Simulation summary

1. orthorhombic PbSO4 [Pmn21, #31]: SevenNet-l3i5 (machine-learned potential) volume 16 Å³/atom